Computed values

Q: What does r²SCAN give for Ir2InO6 in P-31m?
A: The unit cell dimension a is 5.154 angstrom and the c is 4.558 angstrom.

Q: What does PBEsol give for a substitutional Cu impurity at the Fe site (CuFe) in MnFe2Pt in #139 (on 1 of 18 sublattice sites) (remark: not the ground state)?
A: The unit cell dimension a is 3.593 angstrom, the c is 7.906 angstrom, the mean dopant-site bond length (CN = 12) is 2.621 angstrom and the lattice volume change on a per-atom basis is -0.017 %.

Q: What does r²SCAN give for Sc2ZrGaN in #123?
A: The unit cell dimension a is 4.354 angstrom and the c is 4.447 angstrom.

Q: What does r²SCAN give for a substitutional Ba impurity at the Cs site (BaCs) (18-fold site) in Cs6Fe2O5 in #8 (on 1 of 12 sublattice sites)?
A: The unit cell dimension a is 7.319 angstrom, the lattice constant b is 12.50 angstrom, the c is 7.230 angstrom, the mean dopant-site bond length (CN = 2) is 2.680 angstrom and the lattice volume change on a per-atom basis is -2.240 %.

Q: What does r²SCAN give for Ag substituting for Be in BeZn3Te4 in P3m1 (1 in 4)?
A: The unit cell dimension a is 4.257 angstrom, the c is 14.08 angstrom, the mean dopant-site bond length (CN = 4) is 2.739 angstrom and the lattice volume change on a per-atom basis is 1.681 %.

Q: What does r²SCAN give for a substitutional Ta impurity at the Zn site (TaZn) (site 3 of 3) in 6H-ZnS in #186 (on 1 of 18 sublattice sites)?
A: The unit cell dimension a is 3.822 angstrom, the c is 18.75 angstrom, the mean dopant-site bond length (CN = 4) is 2.392 angstrom and the lattice volume change on a per-atom basis is 1.213 %.

Task: estimate the r²SCAN result for a substitutional Nb impurity at the Ta site (NbTa) in L10 TaIr (dopant: Nb, 6.25%).
Answer: unit cell dimension a 2.869 angstrom, c 3.846 angstrom, mean dopant-site bond length (CN = 12) 2.817 angstrom and lattice volume change on a per-atom basis -0.007 %

Q: What does PBEsol give for As substituting for Se in NpOSe in P4/nmm (1 in 8)?
A: The unit cell dimension a is 3.807 angstrom, the c is 6.884 angstrom, the mean dopant-site bond length (CN = 13) is 3.123 angstrom and the lattice volume change on a per-atom basis is -0.467 %.

Task: estimate the r2SCAN+rVV10 result for a substitutional Y impurity at the Sb site (YSb) in SnSb2Te4 in #166 (dopant: Y, 12.5%).
Answer: unit cell dimension a 4.340 angstrom, c 42.31 angstrom, mean dopant-site bond length (CN = 6) 3.086 angstrom and lattice volume change on a per-atom basis 0.970 %

Task: estimate the r²SCAN result for Pb3CdSn3Te7 in #1.
Answer: unit cell dimension a 4.527 angstrom, lattice constant b 7.824 angstrom and c 13.79 angstrom

Q: What does r²SCAN give for Mg2HgZnTe4 in #115?
A: The unit cell dimension a is 4.542 angstrom and the c is 12.76 angstrom.

Q: What does r²SCAN give for P substituting for C (next to 1 Si) in SnSi4C3Ge2 in P3m1 (1 in 9)?
A: The unit cell dimension a is 3.539 angstrom, the c is 14.82 angstrom, the average distance from the dopant site to its nearest neighbor is 2.219 angstrom and the lattice volume change on a per-atom basis is 4.074 %.

Q: What does r²SCAN give for RuIr4 in #166?
A: The unit cell dimension a is 2.707 angstrom, the c is 33.26 angstrom, the ρ is 20.54 g/cm3, the average distance from each atom to its closest neighbor is 2.693 angstrom and the shortest interatomic distance is 2.684 angstrom.

Task: estimate the r²SCAN result for CrAu4 in #87.
Answer: unit cell dimension a 6.497 angstrom, c 4.067 angstrom, ρ 16.25 g/cm3, average distance from each atom to its closest neighbor 2.867 angstrom and mean bond length at the Cr site for 12-fold coordination 2.888 angstrom

Q: What does r2SCAN+D3(BJ) give for a substitutional Sb impurity at the S site (SbS) (site 2 of 3) in Ga8Te5S3 in #156 (on 1 of 9 sublattice sites)?
A: The unit cell dimension a is 3.926 angstrom, the c is 32.58 angstrom, the mean dopant-site bond length (CN = 3) is 2.635 angstrom and the lattice volume change on a per-atom basis is 0.735 %.

Q: What does r²SCAN give for Lu substituting for Sr in antiperovskite Sr3SnO in Pm-3m (4.17% Lu)?
A: The unit cell dimension a is 5.126 angstrom, the mean dopant-site bond length (CN = 2) is 2.250 angstrom and the lattice volume change on a per-atom basis is -1.196 %.